First-principles data

HSE06+D3(BJ) run on triclinic XeN2O4F2 (space group P-1) finished: theoretical band-gap energy = 4.4 eV
CAM-B3LYP run on orthorhombic ordered Cd0.25Hg0.25Zn0.5Te (space group Aem2), Cm chemical order, 62% hetero-pairs (remark: doubtful: it includes the strain energy of another functional's geometry) finished: energy measured from that of the Pm ordering with an unlike-pair fraction of 46% = -2.319 meV per atom
DFT (PBEsol) run on cubic AlFeOsTi (space group F-43m) finished: lowest Γ-point phonon frequency excluding acoustic modes (imaginary reported as negative) = 194.8 cm⁻¹
hybrid DFT (HSE06) run on Ir3AgCu4 (space group Cm), -1% biaxial strain in the (001) plane finished: theoretical band-gap energy = 0.0 eV
DFT (PBEsol) run on orthorhombic Sc2SbSe (space group Pmmn) (remark: without LO-TO splitting) finished: top zone-centre optical mode = 275 cm⁻¹
HISS run on cubic AlPt7 (space group Fm-3m) finished: average volume per atom = 15 Å3/atom
SCAN run on triclinic ordered Sr5N2Se0.5S1.5 (space group P1) finished: hole effective mass (harmonic mean over directions) = 2.162 m_e
DFT (r2SCAN) run on hexagonal Co2ScC (space group P6_222), 5 GPa finished: DOS near EF (about ±0.4 eV) = 0.798 states/eV per atom
DFT (r2SCAN) run on tetragonal Pt2Co2Ir (space group P4/n) finished: crystal density = 17.17 g cm⁻³, mean distance to the closest neighbouring atom = 2.568 Å, unit-cell edge length a = 6.044 Å, lattice parameter c = 7.415 Å, average nearest-neighbor distance at the 12-coordinate Pt site = 2.730 Å
DFT (r2SCAN) run on BaTi2O5 (space group C2/m), at 8 GPa finished: hole effective mass (harmonic mean over directions) = 2.674 m_e
MACE-MPA-0 (machine-learned potential) run on cubic In7Te (space group Fm-3m) finished: bulk modulus K = 28 GPa
DFT (r2SCAN) run on orthorhombic Sn6Mn (space group Cmcm) finished: average volume per atom = 26 Å3/atom